Computed values

Compound & Case & Theory & Remark & Result \\
\hline
second intermediate in the aqueous cleavage of the Si-O bond of Si(OH)F2-OSiH3 (a cluster model of SiO2) by HF with H3O⁺ & 3 further explicit waters, etchant at 1 mol/L, its parts already together, associative path; at this point: adduct & ωB97M-V/SMD//B3LYP-D4 & - & WBI(Si–O_leaving) 0.44; IAO charge on the central Si atom 2.04 e; leaving-oxygen IAO charge -0.87 e \\
second transition state in the aqueous cleavage of the Si-O bond of Si(OH)2(O⁻)-OSiH3 (a cluster model of SiO2 in an alkali) by HF2⁻ & 3 further explicit waters, etchant at 1 mol/L, associative path; at this point: Si-O breaks & ωB97M-V/SMD//B3LYP-D4 & continuum solvation is poor at so high a charge & WBI(Si–O_leaving) 0.21; IAO charge on the central Si atom 1.93 e; leaving-oxygen IAO charge -1.08 e \\
first-formed intermediate in the aqueous reaction of HF with the SiO$_{2}$ model cluster SiF$_{3}$-OSi(OH)$_{3}$ that cleaves the silicon–oxygen bond & 3 further explicit waters, etchant at 1 mol/L, associative path; at this point: adduct & ωB97M-V/SMD//B3LYP-D4 & - & WBI(Si–O_leaving) 0.67; IAO charge on the central Si atom 2.06 e; leaving-oxygen IAO charge -1.03 e \\
Si-O scission intermediate (SiO$_{2}$ model cluster: Si(OH)$_{3}$-OSi(OH)$_{3}$, etching species: OH⁻, solvent: water) & 1 further explicit water, etchant at 1 mol/L, associative path; at this point: adduct & ωB97M-V/SMD//B3LYP-D4 & - & WBI(Si–O_leaving) 0.54; IAO charge on the central Si atom 1.87 e; leaving-oxygen IAO charge -1.05 e \\
intermediate in the aqueous cleavage of the Si-O bond of Si(OH)3-OZr(OH)3 (a cluster model of a silicate of Zr) by water & 3 further explicit waters, in pure water, associative path; at this point: adduct & ωB97M-V/SMD//B3LYP-D4 & - & WBI(Si–O_leaving) 0.43; IAO charge on the central Si atom 1.87 e; leaving-oxygen IAO charge -0.83 e \\
third transition state in the aqueous cleavage of the Si-O bond of SiH-O at a corner of the cage Si4O6, whose other corners bear H (a cluster model of hydrogen silsesquioxane) by water (helped by H3PO4) & 3 further explicit waters, etchant at 1 mol/L, associative path; at this point: Si-O breaks & ωB97M-V/SMD//B3LYP-D4 & - & WBI(Si–O_leaving) 0.56; IAO charge on the central Si atom 1.58 e; leaving-oxygen IAO charge -1.01 e \\
the first transition state in the aqueous cleavage of the Si-O bond of Si(OSi(OH)3)2(OH)-OSi(OH)3 (a cluster model of SiO2) by F⁻ & 3 further explicit waters, etchant at 1 mol/L, associative path; at this point: Si-F forms & ωB97M-V/SMD//B3LYP-D4 & - & WBI(Si–O_leaving) 0.68; IAO charge on the central Si atom 1.92 e; leaving-oxygen IAO charge -1.01 e; Wiberg bond order of the Si–F bond being formed 0.24 \\
the intermediate in the aqueous cleavage of the Si-O bond of Si(OSiH3)(OH)2-OSiH3 (a cluster model of SiO2) by OH⁻ with N(CH3)4⁺ & 3 further explicit waters, etchant at 1 mol/L, its parts already together, associative path; at this point: adduct & ωB97M-V/SMD//B3LYP-D4 & - & WBI(Si–O_leaving) 0.51; IAO charge on the central Si atom 1.84 e; leaving-oxygen IAO charge -1.02 e \\
the first intermediate in the aqueous cleavage of the Si-O bond of Si(OSiH3)2F-OSiH3 (a cluster model of SiO2) by water (helped by H2SO4) & 3 further explicit waters, etchant at 1 mol/L, its parts already together, associative path; at this point: adduct & ωB97M-V/SMD//B3LYP-D4 & - & WBI(Si–O_leaving) 0.71; IAO charge on the central Si atom 1.91 e; leaving-oxygen IAO charge -1.01 e \\
third transition state in the aqueous cleavage of the Si-O bond of Si(OH)F2-OH by acid hydrolysis with H3O⁺ & 3 further explicit waters, etchant at 1 mol/L, associative path; at this point: H transfer & ωB97M-V/SMD//B3LYP-D4 & - & WBI(Si–O_leaving) 0.40; IAO charge on the central Si atom 2.01 e; leaving-oxygen IAO charge -0.69 e \\
first transition state in the aqueous cleavage of the Si-O bond of Si(OH)3-OB(OH)2 (a cluster model of borosilicate glass) by HF with H3O⁺ & 3 further explicit waters, etchant at 1 mol/L, its parts already together, associative path; at this point: Si-F forms and 2 H transfers & ωB97M-V/SMD//B3LYP-D4 & - & WBI(Si–O_leaving) 0.70; IAO charge on the central Si atom 1.95 e; leaving-oxygen IAO charge -0.86 e; Wiberg bond order of the Si–F bond being formed 0.20 \\
fifth transition state in the aqueous cleavage of the Si-O bond of Si(OH)3-OAl(OH)2(H2O) (a cluster model of a silicate of Al) by HF & 3 further explicit waters, etchant at 1 mol/L, associative path; at this point: Si-O breaks & ωB97M-V/SMD//B3LYP-D4 & - & WBI(Si–O_leaving) 0.21; IAO charge on the central Si atom 1.95 e; leaving-oxygen IAO charge -0.91 e \\
the third intermediate in the aqueous cleavage of the Si-O bond of SiF3-OH by H3PO4 & 3 further explicit waters, etchant at 1 mol/L, associative path; at this point: adduct & ωB97M-V/SMD//B3LYP-D4 & - & WBI(Si–O_leaving) 0.45; IAO charge on the central Si atom 1.97 e; leaving-oxygen IAO charge -0.69 e \\
second transition state in the aqueous cleavage of the Si-O bond of Si(CH3)(OH)2-OSiH3 (a cluster model of a low-k organosilicate) by H2PO4⁻ & 3 further explicit waters, etchant at 1 mol/L, associative path; at this point: Si-O breaks and H transfer & ωB97M-V/SMD//B3LYP-D4 & - & WBI(Si–O_leaving) 0.36; IAO charge on the central Si atom 1.77 e; leaving-oxygen IAO charge -0.93 e \\
first transition state (TS1) for OH⁻ attack on Si(OH)$_{2}$F-OSi(OH)$_{3}$ (a cluster representing SiO$_{2}$) leading to Si–O bond rupture in water & 6 further explicit waters, etchant at 1 mol/L, associative path; at this point: Si-O forms and H transfer & ωB97M-V/SMD//B3LYP-D4 & - & WBI(Si–O_leaving) 0.68; IAO charge on the central Si atom 1.91 e; leaving-oxygen IAO charge -1.04 e; Wiberg bond order of the Si–O bond being formed 0.42 \\
intermediate in the aqueous cleavage of the Si-O bond of Si(OH)3-OGe(OH)3 (a cluster model of SiGe's oxide) by H3PO4 & 3 further explicit waters, etchant at 1 mol/L, associative path; at this point: adduct & ωB97M-V/SMD//B3LYP-D4 & - & WBI(Si–O_leaving) 0.66; IAO charge on the central Si atom 1.88 e; leaving-oxygen IAO charge -0.97 e \\
first transition state in the aqueous cleavage of the Si-O bond of Si(OH)3-OPO(OH)2 (a cluster model of phosphosilicate glass) by HF with H3O⁺ & 3 further explicit waters, etchant at 1 mol/L, its parts already together, associative path; at this point: Si-F forms and 2 H transfers & ωB97M-V/SMD//B3LYP-D4 & - & WBI(Si–O_leaving) 0.63; IAO charge on the central Si atom 1.94 e; leaving-oxygen IAO charge -0.97 e; Wiberg bond order of the Si–F bond being formed 0.20 \\
the intermediate in the aqueous cleavage of the Si-O bond of Si(OSiH3)F2-OSiH3 (a cluster model of SiO2) by OH⁻ with N(CH3)4⁺ & 3 further explicit waters, etchant at 1 mol/L, its parts already together, associative path; at this point: adduct & ωB97M-V/SMD//B3LYP-D4 & - & WBI(Si–O_leaving) 0.68; IAO charge on the central Si atom 1.93 e; leaving-oxygen IAO charge -1.02 e \\
transition state 2 of the SiF$_{3}$-OSiF$_{3}$ + HF$_{2}$⁻ reaction in aqueous solution (Si–O scission, cluster model of SiO$_{2}$) & 3 further explicit waters, etchant at 1 mol/L, associative path; at this point: Si-F forms and 4 H transfers & ωB97M-V/SMD//B3LYP-D4 & - & WBI(Si–O_leaving) 0.54; IAO charge on the central Si atom 1.98 e; leaving-oxygen IAO charge -1.03 e; Wiberg bond order of the Si–F bond being formed 0.17 \\
the first intermediate in the aqueous cleavage of the Si-O bond of Si(OSi(OH)3)F2-OSi(OH)3 (a cluster model of SiO2) by water & 3 further explicit waters, in pure water, associative path; at this point: adduct & ωB97M-V/SMD//B3LYP-D4 & - & WBI(Si–O_leaving) 0.70; IAO charge on the central Si atom 2.00 e; leaving-oxygen IAO charge -1.02 e \\
the second transition state in the aqueous cleavage of the Si-O bond of Si(OSiH3)2(SiH3)-OSiH3 (a cluster model of silicon's native oxide) by HF & 3 further explicit waters, etchant at 1 mol/L, associative path; at this point: Si-O breaks and H transfer & ωB97M-V/SMD//B3LYP-D4 & - & WBI(Si–O_leaving) 0.41; IAO charge on the central Si atom 1.52 e; leaving-oxygen IAO charge -0.94 e \\
the fourth transition state in the aqueous cleavage of the Si-O bond of Si(OH)F2-OH by F⁻ & 3 further explicit waters, etchant at 1 mol/L, associative path; at this point: Si-O breaks & ωB97M-V/SMD//B3LYP-D4 & - & WBI(Si–O_leaving) 0.15; IAO charge on the central Si atom 1.97 e; leaving-oxygen IAO charge -0.77 e \\
the second intermediate in the aqueous cleavage of the Si-O bond of SiF3-OSi(OH)3 (a cluster model of SiO2) by HCl & 3 further explicit waters, etchant at 1 mol/L, its parts already together, associative path; at this point: adduct & ωB97M-V/SMD//B3LYP-D4 & - & WBI(Si–O_leaving) 0.39; IAO charge on the central Si atom 1.86 e; leaving-oxygen IAO charge -0.85 e; WBI of the newly formed Si–Cl bond 0.62 \\
transition state 2 of the Si(OSiH$_{3}$)(OH)F-OSiH$_{3}$ + OH⁻ reaction in aqueous solution (Si–O scission, cluster model of SiO$_{2}$) & 3 further explicit waters, etchant at 1 mol/L, associative path; at this point: Si-O breaks & ωB97M-V/SMD//B3LYP-D4 & - & WBI(Si–O_leaving) 0.20; IAO charge on the central Si atom 1.94 e; leaving-oxygen IAO charge -1.03 e \\
first transition state in the aqueous cleavage of the Si-O bond of Si(C2H5)(OH)2-OSiH3 (a cluster model of a low-k film or a silane's monolayer) by OH⁻ & 3 further explicit waters, etchant at 1 mol/L, associative path; at this point: Si-O forms & ωB97M-V/SMD//B3LYP-D4 & - & WBI(Si–O_leaving) 0.62; IAO charge on the central Si atom 1.77 e; leaving-oxygen IAO charge -1.03 e; Wiberg bond order of the Si–O bond being formed 0.22 \\
the second transition state in the aqueous cleavage of the Si-O bond of Si(OSiH3)(OH)2-OSiH3 (a cluster model of SiO2) by HF with HCl & 3 further explicit waters, etchant at 1 mol/L, its parts already together, associative path; at this point: H transfer & ωB97M-V/SMD//B3LYP-D4 & - & WBI(Si–O_leaving) 0.47; IAO charge on the central Si atom 1.94 e; leaving-oxygen IAO charge -0.91 e \\
fifth transition state in the aqueous cleavage of the Si-O bond of SiF3-OAs(OH)2 (a cluster model of arsenic-doped oxide) by OH⁻ & 3 further explicit waters, etchant at 1 mol/L, associative path; at this point: Si-O breaks and H transfer & ωB97M-V/SMD//B3LYP-D4 & - & WBI(Si–O_leaving) 0.38; IAO charge on the central Si atom 1.94 e; leaving-oxygen IAO charge -0.77 e \\
the third transition state in the aqueous cleavage of the Si-O bond of Si(OSiH3)3-OH (a cluster model of SiO2) by HF2⁻ with NH4⁺ & 3 further explicit waters, etchant at 1 mol/L, its parts already together, associative path; at this point: Si-O breaks & ωB97M-V/SMD//B3LYP-D4 & - & WBI(Si–O_leaving) 0.20; IAO charge on the central Si atom 1.95 e; leaving-oxygen IAO charge -0.75 e \\
fourth intermediate in the aqueous cleavage of the Si-O bond of SiF3-OAs(OH)2 (a cluster model of arsenic-doped oxide) by OH⁻ & 3 further explicit waters, etchant at 1 mol/L, associative path; at this point: adduct & ωB97M-V/SMD//B3LYP-D4 & - & WBI(Si–O_leaving) 0.41; IAO charge on the central Si atom 1.94 e; leaving-oxygen IAO charge -0.78 e \\
third transition state in the aqueous cleavage of the Si-O bond of Si(CH3)2(OH)-OSiH3 (a cluster model of a low-k organosilicate) by HF & 3 further explicit waters, etchant at 1 mol/L, associative path; at this point: Si-O breaks and H transfer & ωB97M-V/SMD//B3LYP-D4 & - & WBI(Si–O_leaving) 0.38; IAO charge on the central Si atom 1.71 e; leaving-oxygen IAO charge -0.95 e \\
the third transition state in the aqueous cleavage of the Si-O bond of SiF2-O in the ring SiF2O(SiH2O)4 (a cluster model of SiO2) by HF with H3O⁺ & 3 further explicit waters, etchant at 1 mol/L, its parts already together, associative path; at this point: Si-O breaks & ωB97M-V/SMD//B3LYP-D4 & - & WBI(Si–O_leaving) 0.24; IAO charge on the central Si atom 2.07 e; leaving-oxygen IAO charge -0.86 e \\
aqueous Si(OH)3-OSi(OH)3 & before any attack on the bond shown by the dash & ωB97M-V/SMD//B3LYP-D4 & - & WBI(Si–O_leaving) 0.70; IAO charge on the central Si atom 1.98 e; leaving-oxygen IAO charge -1.03 e; orbital energy of the HOMO -11.518 eV; E$_{LUMO}$ (possibly a diffuse state) 0.468 eV \\